Simulation summary

monoclinic In3N6ScY2 [C2] (+2.4% axial strain in the [001] direction) was studied in GW (G₀W₀@PBE), where its computed lowest direct band-gap energy E_dir equals 1.700 eV.

trigonal AsClTi [P3m1] (under biaxial strain of +0.5% in the (0001) plane) was studied in PBE+SOC, where its computed lowest direct band-gap energy E_dir equals 0.848 eV.

rhombohedral Ag2NbO6Ta [R3] (under biaxial strain of +3.6% in the (0001) plane, other dimensions fixed) was studied in TPSS, where its computed lowest direct band-gap energy E_dir equals 2.227 eV.

Y2ScGaN4 [P2/m] (on the lattice of Y2ScInN4) was studied in HSE03, where its computed lowest direct band-gap energy E_dir equals 1.410 eV.

trigonal AlAsIn2P2 [P3m1] (under biaxial strain of +1.5% in the (0001) plane) was studied in PW91, where its computed lowest direct band-gap energy E_dir equals 0.636 eV.

orthorhombic O2PbSn [Cmc21] was studied in GW (G₀W₀@PBE), where its computed lowest direct band-gap energy E_dir equals 1.923 eV.

orthorhombic LaNbO6Pb2 [Pmm2] was studied in SCAN, where its computed lowest direct band-gap energy E_dir equals 2.236 eV.

magnesium aluminate spinel [Fd-3m] was studied in LDA, where its computed lowest direct band-gap energy E_dir equals 5.336 eV.